Simulation summary

With r2SCAN+rVV10, we obtain for cesium neodymium telluride (CsNdTe2) (space group No. 166) an E_form of -1.69 eV/atom.
Calculations on Mg23PtN16 (space group P1) with r2SCANh yield an E_form of -0.82 eV/atom.
With r2SCAN+rVV10, we obtain for NaSnN (space group P63mc) an E_form of -0.23 eV/atom.
Calculations on Lu7Pt16Cu8Be intermetallic (space group No. 8) with r²SCAN yield an E_form of -0.84 eV/atom.
Calculations on F3 La8 O10 (space group No. 166) with r²SCAN yield an E_form of -3.78 eV/atom.
With r2SCAN+rVV10, we obtain for ordered IrTe1.5Se1.5 (space group No. 31) an E_form of -0.32 eV/atom.
Calculations on sodium bismuth niobium oxide (Na7Bi2Nb5O21) (space group No. 146) with r²SCAN yield an E_form of -2.30 eV/atom.
Calculations on Hf4Sn2N3 (space group Cmcm) with r²SCAN yield an E_form of -1.23 eV/atom.
With r²SCAN, we obtain for Al3 Mg1 Nb4 O24 Sr8 (space group No. 221) an E_form of -3.20 eV/atom.
With r2SCAN+rVV10, we obtain for copper indium hafnium sulfide (CuInHfS3) (space group No. 63) an E_form of -1.10 eV/atom.
With r²SCAN, we obtain for copper beryllium tin sulfide (Cu2BeSnS4) (space group No. 121) an E_form of -0.62 eV/atom.
Calculations on half-Heusler YAuSn (space group F-43m) with r²SCAN yield an E_form of -0.96 eV/atom.
With r²SCAN, we obtain for caesium graphite (CsC8) (space group No. 191) an E_form of -0.08 eV/atom. Experiment gives CsC8 (phase not stated) a formation enthalpy of -83.2 kJ/mol.
Calculations on CsPt3In5Ga intermetallic (space group No. 166) with r2SCAN+rVV10 yield an E_form of -0.52 eV/atom.
Calculations on Hf3TaMn3Fe5 intermetallic (space group No. 156) with r²SCAN yield an E_form of -0.14 eV/atom.
With vdW-DF-cx, we obtain for F1 Ge1 N1 (space group No. 164) an E_form of -1.03 eV/atom.
With r²SCAN, we obtain for titanium tantalum gold nitride (Ti2TaAu2N2) (space group No. 166) an E_form of -1.01 eV/atom.
Calculations on lithium gallium niobium oxide (Li7GaNb8O16) (space group No. 164) with r²SCAN yield an E_form of -2.45 eV/atom.
With r²SCAN, we obtain for nickel beryllium silicide (Ni2BeSi) (space group No. 4) an E_form of -0.52 eV/atom.
With r²SCAN, we obtain for BaTb2O4 (space group P21/m) (no spin) an E_form of -3.56 eV/atom.
Calculations on AgCuGaAlTe4 (space group I-4) with HSE06 yield an E_form of -0.45 eV/atom.
Calculations on Ti2NiCu3Al2 intermetallic (space group No. 224) with r²SCAN yield an E_form of -0.42 eV/atom.
Calculations on Cs8Zr4Ti6Ge6O35Te (space group P1) with r²SCAN yield an E_form of -2.67 eV/atom.
Calculations on As2 Ga2 S2 Sr3 (space group No. 166) with r²SCAN yield an E_form of -1.51 eV/atom.
With r2SCAN+rVV10, we obtain for thallium gallium chloride (TlGaCl6) (space group No. 2) an E_form of -1.13 eV/atom.
Calculations on WONH (space group P3m1) with r2SCAN+rVV10 yield an E_form of -1.23 eV/atom.
Calculations on calcium hafnium sulfide (Ca2Hf3S8) (space group No. 55) with r²SCAN yield an E_form of -1.99 eV/atom.
Calculations on Ba31CaTi7SiN32 (space group P1) with r2SCANh yield an E_form of -1.00 eV/atom.
Calculations on magnesium vanadium oxide (Mg2VO3) (space group No. 71) with HSE06 yield an E_form of -2.69 eV/atom.
Calculations on Cu1 Mg12 Mo1 Te16 Zn2 (space group No. 121) with r2SCAN+rVV10 yield an E_form of -0.76 eV/atom.
With LDA, we obtain for osmium digermanide (OsGe2) (space group No. 12) an E_form of -0.13 eV/atom.
With r²SCAN, we obtain for As2 Ca1 O8 Th1 (space group No. 119) an E_form of -2.55 eV/atom.